DFT results

parallel bilayer of MoSi2N4 sliding from AbBcBbA BcCaCcB to AbBcBbA CaAbAaC stacking, ε_biaxial = -4%, registry given bottom first, anions in caps by r2SCAN+rVV10 (remark: this method missed its lab check) → width of a shear domain wall in the Frenkel–Kontorova model 8.30 nm
pair of identically oriented GaSe monolayers undergoing interlayer slip from AbbA BccB to AbbA CaaC stacking, at 2 GPa vertical pressure, sites listed from the bottom up, capitals for anions by rev-vdW-DF2 (remark: the same calculation in r2SCAN+rVV10 missed its lab check; sensitive to the choice of valence shells) → width of a shear domain wall in the Frenkel–Kontorova model 2.83 nm
Al2Te3 bilayer of the α-In2Se3 type, fourfold faces on the outside, going from AbBcA BaCcB to AbBcA CbAaC stacking by sliding, anion positions in capital letters, lowest atomic plane first by LDA (remark: the same calculation in r2SCAN+rVV10 missed its lab check) → width of a shear domain wall in the Frenkel–Kontorova model 3.74 nm
AcBbA BcCaB → AcBbA CaAbC slide of an α-In2Se3-type In2S3 bilayer, upper layer fourfold side down, lower fourfold side up, ε_biaxial = -4%, registry given bottom first, anions in caps by r2SCAN+rVV10 (remark: this method missed its lab check; a layer's own planes slip at some shifts, so it may keep its form only by symmetry) → width of a shear domain wall in the Frenkel–Kontorova model 4.20 nm
MoSSe bilayer on the AbA BcB-to-AbA CaC sliding path, upper layer Se-Mo-S and lower layer S-Mo-Se (bottom to top), at 2 GPa vertical pressure, sites listed from the bottom up, capitals for anions by rev-vdW-DF2 (remark: the same calculation in r2SCAN+rVV10 missed its lab check; sensitive to the choice of valence shells) → width of a shear domain wall in the Frenkel–Kontorova model 2.95 nm